{"compound": "ZrC", "space_group": "Fm-3m", "system": "O trapped at a vacancy of C, O next to 6 Zr, including the vacancy's formation, O taken from O2 gas, removed C referred to the pure element", "method": "RPBE on rescaled r2SCAN geometries", "remark": "not checked against measurements", "energy of solution ΔE_sol (ZPE not included) [eV]": -3.98, "solution energy E_sol with r²SCAN ZPE [eV]": -3.96}
{"compound": "cubic CoSi2", "space_group": "Fm-3m", "system": "Hf atom occupying a Si lattice site (Hf_Si), chemical potentials bounded by the elemental phases or spontaneous vacancy formation, competing compounds not considered", "method": "r²SCAN", "remark": "not checked against measurements", "dissolution energy of Hf from bulk Hf (Co-rich) [eV]": 0.10, "dissolution energy of Hf from bulk Hf (Si-rich) [eV]": 0.71}
{"compound": "orthorhombic IrSi", "space_group": "Pnma", "system": "F interstitial (F_i), preferred site, F from HF with H2 evolution", "method": "PBEsol on rescaled r2SCAN geometries", "remark": "not checked against measurements", "energy of solution ΔE_sol (ZPE not included) [eV]": 3.51, "solution energy E_sol with r²SCAN ZPE [eV]": 3.46}
{"compound": "NiSi2", "space_group": "Fm-3m", "system": "W on Si's site", "method": "PBEsol on r2SCAN geometries", "remark": "not checked against measurements", "solution energy of W relative to bulk W and bulk Si [eV]": 1.82}
{"compound": "interstitial Al in amorphous Ti47N33O20", "system": "relaxation started from the biggest holes in the network, averaged over sites", "method": "r²SCAN", "remark": "not checked against measurements; a learned potential made the glass", "solution energy referenced to bulk Al [eV]": 0.08}
{"compound": "TaB2", "space_group": "P6/mmm", "system": "interstitial Rh", "method": "RPBE on r2SCAN geometries", "remark": "not checked against measurements; it pushes an atom of B off its site", "solution energy of Rh relative to bulk Rh [eV]": 5.34}
{"compound": "tetragonal N2TaTi", "space_group": "I41/amd", "system": "H trapped at a vacancy of N, H at N vacancy, 3 Ti and 3 Ta neighbours, vacancy formation included, H2 gas and elemental N references", "method": "RPBE on rescaled r2SCAN geometries", "remark": "not checked against measurements; the real crystal is probably full of vacancies, unlike this ideal one", "energy of solution ΔE_sol (ZPE not included) [eV]": 1.40, "solution energy E_sol with r²SCAN ZPE [eV]": 1.45}
{"compound": "hexagonal AlNTi2", "space_group": "P63/mmc", "system": "B trapped at a vacancy of Al, B coordinated by 6 Al and 6 Ti, vacancy formation energy included, B referenced to α-rhombohedral boron and removed Al to elemental Al", "method": "r2SCAN+rVV10 on rescaled r2SCAN geometries", "remark": "not checked against measurements", "energy of solution ΔE_sol (ZPE not included) [eV]": 2.29}